{"formula": "amorphous TiO2 with 4.1 OH per nm², carrying the product of O-H* + Mo(NMe2)4 → O-Mo(NMe2)3* + HNMe2", "case": "H2 adsorbed, 1.46 nm² cell", "xc": "HSE06-D3(BJ)//r2SCAN+rVV10", "remark": "not checked against measurements; one patch of a glass that a learned potential made; the precursor's own reaction is doubtful", "molecular adsorption energy (negative if bound) [eV]": -0.07}
{"formula": "clean Cu(111) surface", "case": "HfCl4 adsorbed on a full inhibitor layer of thiophene (bound by thiophene → C4H3S* + ½ H2; 4.7 per nm²), lateral cell area: 1.48 nm²", "xc": "transition-state theory on optB88-vdW//r2SCAN+rVV10", "remark": "not checked against measurements; with estimated vibrations", "Arrhenius activation energy of molecular desorption (250 °C) [eV]": 0.44, "log10 of the rate constant of molecular desorption in s⁻¹ (150 °C)": 11.6, "log10 of the rate constant of molecular desorption in s⁻¹ (250 °C)": 12.6}
{"formula": "α-cristobalite SiO2(101) surface with 4.9 Si-H groups per nm²", "case": "reaction Si-H* + Hf(NEtMe)4 → Si-NEtMe* + HfH(NEtMe)3 (Hf(NEtMe)4 = tetrakis(ethylmethylamido)hafnium), lateral cell area: 1.63 nm²", "xc": "r2SCAN+rVV10", "remark": "an unconfirmed saddle", "Si-N distance at the transition state (a bond that the reaction forms) [Å]": 1.78, "Hf-H distance at the transition state (a bond that the reaction forms) [Å]": 1.88, "Si-H distance at the transition state (a bond that the reaction breaks) [Å]": 2.17, "Hf-N distance at the transition state (a bond that the reaction breaks) [Å]": 2.46, "lower bound on the transition state's imaginary frequency [cm-1]": 42}
{"formula": "Mo(110) + (2×1)-O(3-fold hollow) at θ = 1/2", "case": "reaction Ru(EtCp)2 → C14H17Ru* + H* (by C-H scission, on the surface's metal atoms; Ru(EtCp)2 = bis(ethylcyclopentadienyl)ruthenium) at a full inhibitor layer of aniline (bound by aniline → C6H6N* + ½ H2; 3.9 per nm²), in-plane cell area 1.82 nm², pressure of the gas 10 Pa", "xc": "transition-state theory on r2SCAN+rVV10", "remark": "not checked against measurements; assumes that the H is carried off; with estimated vibrations", "log10 of the net rate per site in s⁻¹, ignoring competing reactions (150 °C)": -29.3, "log10 of the net rate per site in s⁻¹, ignoring competing reactions (250 °C)": -23.9, "log10 of the net rate per site in s⁻¹, ignoring competing reactions (350 °C)": -20.2}
{"formula": "Ru(0001) with O adatoms occupying 25% of the hcp hollow sites in a (2×2) array", "case": "reaction Hf(MeCp)2Me(OMe) → Hf(MeCp)2(OMe)* + Me* (Hf(MeCp)2Me(OMe) = methoxo(methyl)bis(methylcyclopentadienyl)hafnium), lateral cell area: 1.01 nm²", "xc": "r2SCAN+rVV10", "remark": "this method missed its lab check on barriers; a lower path may exist; crowded by its periodic images", "activation barrier (from the adsorbed state) [eV]": 0.17, "transition-state energy (relative to the separated reactants) [eV]": -1.75}
{"formula": "clean (100) surface of TiN", "case": "reaction [C2H5S]* + MoCl5 → Cl* + [C2H5S]MoCl4* at a full inhibitor layer of ethanethiol (bound by EtSH → C2H5S* + ½ H2; 5.0 per nm²), lateral cell area: 1.78 nm²", "xc": "optB88-vdW//r2SCAN+rVV10", "remark": "not checked against measurements; in the adsorbed product the ligand only bridges to the surface; other bonds change too", "reaction energy (from the separated reactants to the adsorbed products) [eV]": -2.30}
{"formula": "Si(100)-(2×1) surface with one OH and one H per dimer and all OH groups aligned on one side of the row", "case": "bis(cyclopentadienyl)ruthenium adsorbed, lateral cell area: 1.18 nm²", "xc": "optB88-vdW//r2SCAN+rVV10", "remark": "not checked against measurements", "molecular adsorption energy (negative if bound) [eV]": -0.94}
{"formula": "clean W(110) surface", "case": "WF6 adsorbed, in-plane cell area 1.13 nm², pressure of the gas 10 Pa", "xc": "transition-state theory on r2SCAN+rVV10", "remark": "a lower, reacted state exists", "log10 of the equilibrium fractional coverage by the intact molecule, ignoring reactions (250 °C)": 0.0}